Simulation summary

With PBE, we obtain for AgScSe2 (space group #166) a computed VBM–CBM gap of 0.99 eV. Calculations on B2NP (space group Pmm2) (at 0.5 GPa) with LDA yield a computed VBM–CBM gap of 1.18 eV. With GFN1-xTB (tight binding), we obtain for ordered Ge0.375Si0.625 (space group #156) ((0001) plane strained biaxially by -2%) a computed VBM–CBM gap of 0.17 eV. With LDA, we obtain for CuPt-ordered InAlP2 (space group R3m) (-4.5% biaxial strain in the (0001) plane) a computed VBM–CBM gap of 0.61 eV. As measured, Al0.5In0.5P (alloy, F-43m) has a smallest direct gap of 2.61 eV (film, 6e+17 carriers per cm³, p-type cladding layer in laser structure, photoreflectance). With PBE, we obtain for InAlO3 (space group #161) a computed VBM–CBM gap of 2.31 eV. With PBE, we obtain for ordered Hf0.75Zr0.25O2 (space group #65) a computed VBM–CBM gap of 3.65 eV. Calculations on wurtzite AlSb ((0001)-plane biaxial strain: +1.5%, cell clamped out of plane) with GW (G0W0@LDA) yield a computed VBM–CBM gap of 1.15 eV. As measured, unstrained AlSb (sphalerite, F-43m) has a band gap of 1.58 eV (300 K, indirect). With rev-vdW-DF2, we obtain for In2GaP3 (space group Imm2) a computed VBM–CBM gap of 0.52 eV. With GW (G0W0@PBE), we obtain for ordered In0.25Sc0.75N (space group #187) a computed VBM–CBM gap of 1.99 eV. With HSEsol, we obtain for Y2AlInN4 (space group #119) a computed VBM–CBM gap of 2.56 eV. Calculations on wurtzite ZnS (space group P63mc) with HSE06@PBE yield a computed VBM–CBM gap of 3.22 eV. Experimentally, it has a band gap of 3.91 eV (2H, 2 K, gap at Gamma). With GW (G0W0@PBE), we obtain for YGaN2 (space group #115) a computed VBM–CBM gap of 1.02 eV. Calculations on Ga4Al2P5Sb (space group #6) (keeping the Ga4Al2As5Sb lattice) with HSE06 yield a computed VBM–CBM gap of 0.98 eV. With HSE03, we obtain for TaNbO5 (space group #11) a computed VBM–CBM gap of 3.25 eV. With SCAN, we obtain for δ-WN (space group P-6m2) (+2% biaxial strain in the (0001) plane) a computed VBM–CBM gap of 0.00 eV. With PBE0@PBE, we obtain for Si2N2O (space group #36) ((010) plane strained biaxially by -1.5%) a computed VBM–CBM gap of 7.53 eV.